Task: estimate the DFT-r2SCAN result for Cr at the Σ11 (113)[1-10] symmetric tilt grain boundary in bcc Mo (most stable site, one solute atom per 0.99 nm²).
Answer: distance from the Cr solute to the nearest Mo atom 2.39 Å, atoms-in-molecules (AIM) charge of the Cr solute atom 0.05 e, magnetic moment of the Cr solute (Hirshfeld) 0.00 μ_B and Voronoi volume V_V of solute Cr 13.9 Å^3